* (100) ordered W₀.₅Mo₀.₅GeSi surface in No. 12, d_slab = 12.1 Å: BLYP work function Φ 4.05 eV
* (112̄0) CdZn₂Te₃ surface in No. 156, d_slab = 8.7 Å: PBE0@PBE electron affinity 2.79 eV
* ordered Ta₀.₇₅Nb₀.₂₅S₁.₇₅Se₀.₂₅ in No. 156, point defect Sb_Se, 1 in every 4 substituted: PET-OMat-S (machine-learned potential) (remark: doubtful: it includes the strain energy of another functional's geometry) energy of substitution 1.84 eV
* PbSnO2 in Imma: PBE0@PBE computed electronic band gap 1.76 eV
* Sc₃InGa₂N₆ in No. 8, point defect Zn_Ga (site 2 of 2), 1 in every 4 substituted: PET-OMAD-S (machine-learned potential) energy of substitution 1.33 eV
* ordered In₀.₅Ga₀.₅Sb₀.₅As₀.₅ in No. 160, point defect Cd_In, 1 in every 7 substituted: PET-MAD-S 1.6 (machine-learned potential) energy of substitution 0.47 eV
* alpha-TeO2 in P41212, neutral Te vacancy, 24-atom cell: DFT (PBEsol) average nearest-neighbor outward relaxation at the defect site 0.327 Å, displacement d_max of the most displaced host atom 1.019 Å
* PdNi₅ in No. 10: DFT (PBEsol) a 4.326 Å, unit-cell edge length b 2.539 Å, lattice constant c 6.107 Å, density 9.898 g/cm^3, mean nearest-neighbor separation 2.452 Å, β (conventional cell) 90.68 degrees
* MgCd4Se3Te2 in R3m: MACE-MPA-0+D3(BJ) (machine-learned potential) formation energy from the elements -0.59 eV/atom
* PbSnSSe in R3m: DFT (PBEsol) a 4.185 Å, lattice constant c 20.50 Å, density 7.000 g/cm^3, mean nearest-neighbor separation 2.923 Å, minimum interatomic distance 2.887 Å
* Mo₃Al in No. 71: SevenNet-l3i5 (machine-learned potential) (remark: without LO-TO splitting) ω_max(Γ) 280 cm-1
* Ga3NSb2 in I-4m2, (100) surface, 7.8 Å film: r2SCAN meta-GGA density of states within about 0.2 eV of the Fermi energy 0.133 states/eV per atom
* ZrSnTe₄, neutral point defect V_Sn in a sheet, 36-atom supercell: DFT (PBE) (remark: doubtful) work function Φ 5.09 eV
* TiMoSe₄ in No. 51: PBE+D3(BJ) volume per atom 20.2 Å³ per atom
* (101̄0) 4H hexagonal Ag surface, d_slab = 10.2 Å: DFT (PBE) mean nearest-neighbor separation 2.895 Å, z_max − z_min of the slab's atomic positions 9.033 Å, minimum interatomic distance 2.865 Å
* (112̄0) Ga₂CO surface in No. 156, d_slab = 8.3 Å: BLYP (remark: doubtful: it includes the strain energy of another functional's geometry) surface energy per unit area 0.96 J/m2
* ordered Hf₀.₅Zr₀.₅Se₂ in No. 12: PBE0@PBE (remark: doubtful: the step to a band edge, which was taken from another method's bands, may not hold here) computed minimum vertical band gap 1.586 eV
* zinc blende GaN in No. 216: r2SCAN+D4 computed electronic band gap 2.18 eV [experiment: band gap 3.3 eV (zincblende, direct)]
* HfNbCN in R3m: DFT-LDA density of states within about 0.4 eV of the Fermi energy 0.321 states/eV per atom
* Cd₄HgZnSe₃Te₃ in No. 8: SevenNet-l3i5 (machine-learned potential) incompressibility 38 GPa
* SnPbSi4Ge6 in P1: PBE+SOC (remark: doubtful: it includes the strain energy of another functional's geometry) ΔH_mix relative to SnSi₂Ge₃ (Cm) and PbSi₂Ge₃ (Cm) 1.697 meV/atom
* ordered W₁.₅Mo₀.₅AlN₃ in No. 8: AM05 computed electronic band gap 0.00 eV
* D022 ZrAl3 in I4/mmm: DFT-LDA volume per atom 16.8 Å³ per atom
* BiSbSe₂Te in No. 10, two-dimensional (2D) nanosheet, 1 monolayer: HSE06@PBE electron affinity 4.47 eV
* (112̄0) ordered In₀.₈Al₀.₂P₀.₆As₀.₄ surface in No. 160, d_slab = 4.2 Å: HSE06 hybrid DFT computed minimum vertical band gap 2.561 eV
* (110) beta1-Cu₃Al surface, d_slab = 6.2 Å: DFT-LDA computed electronic band gap 0.00 eV
* InAlO₃ in No. 194: DFT (PBEsol) volume per atom 10.9 Å³ per atom
* ordered MoS₀.₅Se₁.₅ in No. 164, point defect Nb_Mo (next to 3 S and 3 Se), 1 in every 12 substituted: PBE+D3(BJ) (remark: doubtful) M_tot per cell 0.133 μ_B, maximum local spin moment 0.031 μ_B
* ordered ZrNCl₀.₇₅I₀.₂₅, two-dimensional (2D) nanosheet: DFT (PBE) (remark: doubtful) electron affinity 4.75 eV
* Ge2SSe in P21/m: DFT (PBE) (remark: doubtful: it includes the strain energy of another functional's geometry) formation energy from the elements -0.25 eV/atom
* (010) monoclinic NaOH surface, d_slab = 5.1 Å: HSE06@PBE computed minimum vertical band gap 4.113 eV
* SbSeI in No. 62, point defect As_Se, 1 in every 8 substituted: DFT-LDA (remark: doubtful: it includes the strain energy of another functional's geometry) energy of substitution 1.41 eV